Calculated properties

Sn3TiS7Te (#156) was studied in PBEsol+DMFT, where its largest screened d-shell local moment in the paramagnetic phase equals 0.077 μB, its max. d-shell μ_inst equals 1.491 μB and its quasiparticle mass enhancement equals 1.085.

Within SevenNet-0 (machine-learned potential), CaGaAsO (#186) (remark: without LO-TO splitting) is found to have a highest Γ-point phonon frequency of 522 cm⁻¹.

Within DFT-PBEsol, Ge3Se4O2 (#1) (+2.4% biaxial strain in (010), no Poisson relaxation) is found to have a total (electronic + ionic) dielectric constant of 13.

Within DFT-PBEsol, Zn2Al (#65) is found to have a lowest zone-centre optic mode frequency (negative when imaginary) of 92.09 cm⁻¹.

Within hybrid DFT (HSE06), La2Rh (R-3m) is found to have a theoretical band gap of 0.0 eV.

Mo2Pt2Se7Te (#156) was studied in r2SCAN+rVV10 (remark: doubtful: a missing or small moment may come from starting with too little spin, or none), where its DOS within ~0.4 eV of E_F equals 0.469 states/eV per atom.

Within PET-OMAD-S (machine-learned potential), Ba2GaSbO6 (#225) is found to have a cell volume per atom of 13 Å^3/atom.

V3Mo3Ge2Si (P-62m) was studied in DFT (r2SCAN), where its formation energy per atom equals -0.3 eV/atom.